DFT results

Compound & Space group & Method & Result \\
\hline
monoclinic LuS$_4$Y$_3$ & C2/m & r2SCAN & resistivity times mean free path along worst axis 12.9 ×10⁻¹⁶ Ω m² \\
LaZrSb3 & Pbcm & r2SCAN+rVV10 & states at Fermi level with spin-orbit coupling 0.42 per eV per atom \\
monoclinic Na$_2$NpPuS$_4$ & P2/m & r2SCAN & magnetisation 0.55 T \\
monoclinic F$_2$Fe$_3$H$_4$KO$_{12}$P$_3$ & C2/c & HSE06 & sizes of the largest moments within atomic spheres (Fe) 3.46 μB \\